First-principles data

Task: estimate the SCAN result for ScAgHfS4 in Imma, No. 74 (remark: doubtful: it includes the strain energy of another functional's geometry).
Answer: enthalpy of formation -1.62 eV per atom

Q: What does DFT (LDA) give for GaAl5As4Sb2 in P2, No. 3 (remark: doubtful: it includes the strain energy of another functional's geometry)?
A: The enthalpy of formation is -0.32 eV per atom.

Q: What does rev-vdW-DF2 give for TiIr5 in Cmmm (remark: doubtful: it includes the strain energy of another functional's geometry)?
A: The enthalpy of formation is -0.46 eV per atom.

Task: estimate the r2SCAN+D3(BJ) result for Ge3Si2C in I-4m2 (remark: doubtful: it includes the strain energy of another functional's geometry).
Answer: enthalpy of formation 0.38 eV per atom

Task: estimate the MACE-MPA-0 (machine-learned potential) result for Pt4Au4MgAg7 in R3m.
Answer: enthalpy of formation -0.12 eV per atom

Q: What does r2SCAN+D3(BJ)+SOC give for HfTi4C5 in I4/m (remark: doubtful: it includes the strain energy of another functional's geometry)?
A: The enthalpy of formation is -1.05 eV per atom.

Task: estimate the DFT (r2SCAN) result for Ga2Al2P3Sb in P3m1, No. 156.
Answer: enthalpy of formation -0.48 eV per atom

Q: What does PET-MAD-S 1.6 (machine-learned potential) give for La3Al3Si in Imm2, No. 44?
A: The enthalpy of formation is -0.58 eV per atom.

Task: estimate the PET-OMat-S (machine-learned potential) result for Ti4Mo3 in C2/m, No. 12.
Answer: enthalpy of formation -0.11 eV per atom

Q: What does hybrid DFT (HSE06) give for AuSnBi2 in Pmmn, No. 59 (remark: doubtful: it includes the strain energy of another functional's geometry)?
A: The enthalpy of formation is 0.05 eV per atom.

Q: What does DFT-PBEsol give for In4Al4As5Sb3 in Cm, No. 8?
A: The enthalpy of formation is -0.19 eV per atom.

Task: estimate the SevenNet-l3i5 (machine-learned potential) result for KRb2Ag3O6 in P2/m, No. 10.
Answer: enthalpy of formation -0.64 eV per atom